Computed values

Within r²SCAN, orthorhombic NbTi₂MoB₄ (niobium titanium molybdenum boride) (Amm2, orthorhombic) is found to have a volumetric mass density of 6.414 g cm⁻³, a nearest-neighbor distance averaged over all atoms of 2.090 Å, an a-axis length of 6.179 Å, a lattice constant b of 3.215 Å, a length of lattice vector c of 8.545 Å and an avg. NN distance at the Ti site (7 neighbors) of 2.383 Å.

trigonal Lu₂In₃Ga₃N₈ (lutetium indium gallium nitride) (P3m1, trigonal) was studied in GGA-PBEsol (remark: doubtful), where its total (electronic + ionic) dielectric constant equals 12.8.

cubic Ba₂O₆SbV (Fm3̄m, cubic) was studied in r²SCAN, where its net magnetic moment μ equals 0.20 μB/atom.

Within HSE, hexagonal AsCaCdH (P6₃mc, hexagonal) (+0.5% uniaxial strain along [11-20]) is found to have a computed band gap of 1.85 eV.

Within MACE-MPA-0 (machine-learned potential), rhombohedral AsCdInS (R3m, rhombohedral) is found to have an elastic constant C44 of 18.16 GPa, a νH of 0.336, a longitudinal sound velocity vl (polycrystalline) of 3.997 km s⁻¹, an isotropic aggregate VS of 1.987 km s⁻¹ and an elastic Debye temperature θD of 218.4 K.

Within BEEF-vdW, trigonal Cd₃HgSTe₃ (P3m1, trigonal) is found to have an E_f of -0.37 eV per atom.

Within r²SCAN+D3(BJ), W3MoS2Se6 (P3m1) (+1.5% biaxial strain in the (0001) plane) is found to have a lowest optical phonon frequency at Γ (imaginary shown as negative) of 16.32 cm⁻¹.

monoclinic ordered MoSi₀.₅Ge₁.₅ (Cm, monoclinic) was studied in PET-OMAD-S (machine-learned potential), where its E_f equals -0.32 eV per atom.

Within optB88-vdW, trigonal Ge₂Se₅Sn₄Te (P3m1, trigonal) is found to have a V/N of 27.5 Å³/atom.

Within PBEsol+U+D3(BJ), orthorhombic BiGeNd (Cmcm, orthorhombic) is found to have a density of states within about 0.2 eV of the Fermi energy of 0.337 states/eV per atom, a spin polarization near the Fermi level of 0.71 % and a largest on-site spin moment of 3.025 μ_B.

Within PET-OMat-S+D3(BJ) (machine-learned potential), RbLi5Bi2 (P3m1) is found to have a V/N of 25.5 Å³/atom.

tetragonal ScFeIn intermetallic (I4mm, tetragonal) was studied in r²SCAN, where its net magnetic moment μ equals 0.54 μB/atom.